First-principles data

amorphous MoO3 with 4.1 OH per nm² (a model of molybdenum's native oxide) versus amorphous SiO2 with 4.1 OH per nm², initial uptake of MoOCl4 with no inhibitor, precursor at 10 Pa / transition-state theory on rev-vdW-DF2//r2SCAN+rVV10 (no better than guessing on published processes) (remark: this method missed its lab check on sticking probabilities; first steps on ideal surfaces, not a film's selectivity; one patch of a glass that a learned potential made; the limits are for a further step that takes 1 s or no time; the slab has a lower form; this approach missed its lab check on selectivity; uptake on oxidised Mo is rough) / lower limit of log10 of the uptake rate on oxidised Mo over that on SiO2 (250 °C): -8.3 / lower limit of log10 of the uptake rate on oxidised Mo over that on SiO2 (400 °C): -9.3 / lower limit of log10 of the uptake rate on oxidised Mo over that on SiO2 (550 °C): -9.9 / upper limit of log10 of the uptake rate on oxidised Mo over that on SiO2 (250 °C): -1.9 / upper limit of log10 of the uptake rate on oxidised Mo over that on SiO2 (400 °C): -1.4 / upper limit of log10 of the uptake rate on oxidised Mo over that on SiO2 (550 °C): -1.0